| Crystal | Symmetry | System | Functional | Surface energy per unit area [J/m²] |
|---|---|---|---|---|
| (001) NbIr surface | P2_1/m | thickness t = 9.8 Å | PBEsol | 2.46 |
| (010) Au3Ag2CuIn2 surface | Cm | thickness t = 7.5 Å | r2SCAN | 0.56 |